First-principles data

[r²SCAN] an O vacancy near the interface of amorphous HfO2 on amorphous In2O3, 1.6 Å into the amorphous In2O3 from interface 2, at a site bonded to 4 In (remark: one site in one model; shallow levels aren't counted; a nearby site is lower; a lower state of another sort isn't counted; a lower structure may be missing): stable charge across the gap of amorphous In2O3 = 2 e